{"compound": "DyCo2Si2", "space_group": "I4/mmm", "method": "GGA-PBEsol", "total magnetic moment per atom [μ_B/atom]": 1.0}
{"compound": "MgCuO2", "space_group": "P3m1", "method": "GGA-PBE", "total magnetic moment per atom [μ_B/atom]": 0.2}
{"compound": "Co5SbO12", "space_group": "C2/m, No. 12", "method": "DFT-LDA", "total magnetic moment per atom [μ_B/atom]": 0.2}
{"compound": "NiPtFe", "space_group": "P3m1, No. 156", "method": "GGA-PBE", "total magnetic moment per atom [μ_B/atom]": 1.2}